DFT results

With DFT-r2SCAN, we obtain for YbRhIn2 (space group Cmcm) an energy of formation of -0.67 eV/atom.
Calculations on LiLaTiO4 (space group P4/nmm) with DFT-r2SCAN yield an energy of formation of -3.31 eV/atom.
With DFT-r2SCAN, we obtain for La2O2Se (space group P6_3/mmc) an energy of formation of -3.38 eV/atom.
With DFT-r2SCAN, we obtain for SmRhZn (space group Pnma) an energy of formation of -0.73 eV/atom.
With DFT-r2SCAN, we obtain for CaHfGe2O7 (space group C2) an energy of formation of -2.70 eV/atom.
With r²SCAN+rVV10, we obtain for sudovikovite (PtSe2) an energy of formation of -0.44 eV/atom.
Calculations on ThAgPO (space group P4/nmm) with DFT-r2SCAN yield an energy of formation of -2.07 eV/atom.
Calculations on Ba2BiSbO6 (space group Fm-3m) with DFT-r2SCAN yield an energy of formation of -2.23 eV/atom.
With r²SCAN+U, we obtain for Mg2V3O8 (space group P6_3mc) an energy of formation of -2.64 eV/atom.
Calculations on RbFe(SeO3)(SeO4) (space group R-3m) with r²SCAN+U yield an energy of formation of -1.31 eV/atom.
With DFT-r2SCAN, we obtain for LiSrN (space group P4_2/mmc) an energy of formation of -0.61 eV/atom.
With r²SCAN+U, we obtain for ZnW2O6 (space group Cc) an energy of formation of -1.95 eV/atom.
Calculations on Sr3SbBO3 (space group P63/mmc) with DFT-r2SCAN yield an energy of formation of -2.59 eV/atom.
With DFT-r2SCAN, we obtain for elpasolite Rb2NaAlF6 (space group Fm-3m) an energy of formation of -3.46 eV/atom.
Calculations on ZnO (space group R3m) with DFT-r2SCAN yield an energy of formation of -1.63 eV/atom. As measured, ZnO (hexagonal, P63mc) has a formation enthalpy of -348 kJ/mol (293 K).
Calculations on BaCr2S4 (space group Pmmn) with DFT-r2SCAN yield an energy of formation of -1.48 eV/atom.
With r²SCAN+U, we obtain for ZnV3O8 (space group Cm) an energy of formation of -2.21 eV/atom.
Calculations on SrVO3 (space group P4/mbm) with r²SCAN+U yield an energy of formation of -2.95 eV/atom.
Calculations on Na3LaNd2Te6 (space group C2/m) with r²SCAN+rVV10 yield an energy of formation of -1.60 eV/atom.
Calculations on α-Cu(IO3)2 with DFT-r2SCAN yield an energy of formation of -0.39 eV/atom. Experiment gives Cu(IO3)2 (phase not stated) a formation enthalpy of -388 kJ/mol (298.15 K).
With DFT-r2SCAN, we obtain for VZnGa2 (space group I-4m2) an energy of formation of -0.15 eV/atom.
With DFT-r2SCAN, we obtain for Sr2ZnGe2OS6 (space group P-42_1m) an energy of formation of -1.45 eV/atom.
With r²SCAN+rVV10, we obtain for RbTlH2Cl4 (space group I422) an energy of formation of -1.22 eV/atom.
With r²SCAN+U, we obtain for CaNi2O4 (space group P2/c) an energy of formation of -1.67 eV/atom.